Computed values

HSE06 run on half-Heusler LiAlSi finished: computed least direct gap = 2.29 eV
r2SCAN run on Ta4Nb2Hg2C3 (space group R-3m) finished: density = 13.41 g/cm³, energy above competing phases = 45 meV/atom, cohesive energy = 6.72 eV/atom, states at Fermi level = 0.40 per eV per atom
r2SCAN+rVV10 run on orthorhombic Ta2NbBi (space group Pmm2, orthorhombic), treated as non-magnetic finished: volume = 21.8 Å³ per atom
r2SCAN+rVV10 run on monoclinic Cs2PdPt2O4 (space group C2/m, monoclinic) finished: volume = 20.2 Å³ per atom
PBE run on LaRu4B4 (space group P42/n), (110) surface finished: surface energy = 2.04 J/m²
r2SCAN+rVV10, against HSE06's band edges run on monoclinic CuNbCl6 (space group Cm, monoclinic), interstitial H atom finished: defect's donor level, below the conduction-band bottom = 0.72 eV, interstitial hydrogen's acceptor level above the valence-band top = 2.30 eV, defect's deepest level, from the nearer band edge = 0.72 eV
PBE run on tetragonal BaGa4 (space group I4/mmm, tetragonal), (100) face finished: work function = 3.51 eV
Our DFT code and PySCF (periodic CASCI) run on Cs2NaInBr6 doped with trivalent molybdenum finished: ²E level = 1.133 eV, ⁴T2 absorption = 2.260 eV, Stokes shift of ⁴T2 = 0.507 eV, emission energy = 1.133 eV